- wurtzite Al0.67Sc0.33N(0001) film sandwiched between two Pt(111) electrodes under short-circuit boundary conditions, 8 cation planes thick, ordered alloy with zigzag chains of the rarer cation, fcc Pt strained to fit the film, abrupt single-domain model, with Hf in place of all the outermost cations at its top interface, at the top electrode: PBEsol on r2SCAN+rVV10 geometries (remark: the same calculation in r2SCAN+rVV10 missed its lab check; includes any change in the interface's bonding) change in the electron barrier on polarization switching (pointing away from the electrode minus toward it) 1.38 eV
- Re atom dissolved interstitially in amorphous Ta40W35Si25, inserted into the largest voids, then relaxed, average over sites: DFT-r2SCAN (remark: not checked against measurements; a learned potential made the glass; the glass settled further at some sites) solution energy (against bulk Re) 0.75 eV
- amorphous In-Ga-Zn oxide (In:Ga:Zn = 2:3:1), O atom (bonded to 1 In and 2 Ga; 2.56 Å from the defect) at interstitial H (charge -1; as H on metal; nearest metals Ga at 1.9 Å, In at 1.9 Å, Ga at 3.0 Å, Ga at 3.2 Å and Ga at 3.3 Å): LAK on r2SCAN geometries (remark: such values missed their lab check; a learned potential made the glass; usually not the lowest form at this charge) quadrupole coupling C_Q of ¹⁷O 4.72 MHz
- interstitial W atom in porous organosilicate glass (SiCOH) with two methyls per three Si atoms, EF − E_VBM = Eg/2: HSE06 on r2SCAN geometries (remark: not checked against measurements; the glass is a bond-switching model; a higher charge may be more stable; no lower charge was tried) most stable charge state 0.00 e
- MeCpH/Ir(100), MeCpH: 1-methylcyclopentadiene: rev-vdW-DF2 (remark: this method missed its lab check) adsorption energy (negative if bound) -3.09 eV, formation energy (against CH4(g) and H2(g)) 3.38 eV
- wurtzite ZnO (P63mc), Cu on Zn's site next to Na on Zn's site, charge 0, spin 1, about Cs symmetry: DD-PBE0 on HSE06 geometries net spin on all the Cu atoms 0.99 electrons, net spin on all the Na atoms 0.00 electrons, net spin on all the O atoms 0.97 electrons, net spin on all the Zn atoms 0.04 electrons
- 2H-AlN, Li_Al–Hf_Al complex, charge -1, atom: Hf with 5 N at 1.96 to 2.76 Å, part of the defect: DFT-r2SCAN Bader charge of Hf (ground state) 2.23 e
- Co(CH3N(CH3)CH2CHN(CH3)CH3)/CoSi2(110) (Co/Si-terminated): rev-vdW-DF2 shortest bond from adsorbate Co to surface Si 2.34 Å, shortest bond from adsorbate Co to surface Co 2.63 Å, shortest bond from adsorbate C to surface Si 1.94 Å, shortest bond from adsorbate N to surface Co 2.23 Å, Co-N bond length within the adsorbate 2.16 Å, longest C-N bond length within the adsorbate 1.52 Å